Calculated properties

- unsupported (10-10)-oriented slab of 4 cation layers from the P-3m1 hexagonal polymorph of La2O3, indices based on a 3.9 × 3.9 × 6.1 Å unit cell, 2×1 supercell, coverage of 5 H2O per 48 Å² on each side: r2SCAN on r2SCAN+rVV10 geometries (remark: not checked against measurements; sensitive to the arrangement of H) absolute difference in E_vac between the top and bottom surfaces 0.00 eV
- unsupported (110) thin film of fluorite-structured CeO2 (Fm-3m) with 8 cation layers, H2O coverage of 2 per 42 Å² on each side: PBEsol on r2SCAN+rVV10 geometries (remark: not checked against measurements; sensitive to the arrangement of H) absolute difference in E_vac between the top and bottom surfaces 0.02 eV
- freestanding (110)-oriented film of rocksalt GaN (Fm-3m, 10 cation layers thick), (2×2) surface cell of 50 Å², 5 H2O adsorbed per side: PBEsol on r2SCAN+rVV10 geometries (remark: not checked against measurements; sensitive to the arrangement of H) absolute difference in E_vac between the top and bottom surfaces 0.02 eV
- vacuum-separated Hf0.5Zr0.5O2 (001) slab containing 6 cation layers and constructed from the monoclinic structure (space group P21/c), alternating Hf/Zr layers, 1 × (3 O → 2 N) substitution per face per 27 Å² cell: r2SCAN on r2SCAN+rVV10 geometries (remark: not checked against measurements) absolute difference in E_vac between the top and bottom surfaces 0.04 eV
- self-standing TiO2(210) film of 4 cationic layers derived from the bulk brookite structure, indices for (a, b, c) = (9.2, 5.4, 5.1) Å, 4 HF(ads) per 73 Å² on each side: LDA on r2SCAN+rVV10 geometries (remark: not checked against measurements; sensitive to the arrangement of H) absolute difference in E_vac between the top and bottom surfaces 0.00 eV
- freestanding (001)-oriented rutile GeO2 (P42/mnm) film 10 cation layers thick, (2×2) surface cell of 78 Å², 8 H2O adsorbed per side: PBEsol on r2SCAN+rVV10 geometries (remark: not checked against measurements; sensitive to the arrangement of H) absolute difference in E_vac between the top and bottom surfaces 0.00 eV
- slab model of the antipolar orthorhombic Pbca ZrO2 (210) surface (free-standing, 8 cation layers), indices for (a, b, c) = (10.1, 5.3, 5.1) Å, 3 H2O(ads) per 74 Å² on each side: PBEsol on r2SCAN+rVV10 geometries (remark: not checked against measurements; sensitive to the arrangement of H) absolute difference in E_vac between the top and bottom surfaces 0.01 eV
- free-standing (010)-oriented film of polar orthorhombic HfO2 (Pmn21, 6 cation layers thick), indices for (a, b, c) = (3.4, 5.1, 3.8) Å, 2 H2O(ads) per 26 Å² on each side: r2SCAN+rVV10 (remark: not checked against measurements; sensitive to the arrangement of H) absolute difference in E_vac between the top and bottom surfaces 0.01 eV, IE shift vs. bare film (from bulk E_v, avg. of both faces) -1.99 eV
- a free-standing (100) film of 6 cation layers cut from body-centred tetragonal (P42/mnm) ZnO, indexed on a 5.5 × 5.5 × 3.3 Å cell, 2×1 cell, with 4 H2O taken up on each face per 36 Å² cell: LDA on r2SCAN+rVV10 geometries (remark: not checked against measurements; some molecules are loosely bound and turn easily; sensitive to the arrangement of H) absolute difference in E_vac between the top and bottom surfaces 0.00 eV
- a free-standing (110) film of 10 cation layers cut from rock salt (Fm-3m) AlN, 2×2 cell, with 5 H2O taken up on each face per 46 Å² cell: r2SCAN+rVV10 (remark: not checked against measurements; some molecules are loosely bound and turn easily; sensitive to the arrangement of H) absolute difference in E_vac between the top and bottom surfaces 0.00 eV, IE shift vs. bare film (from bulk E_v, avg. of both faces) -2.57 eV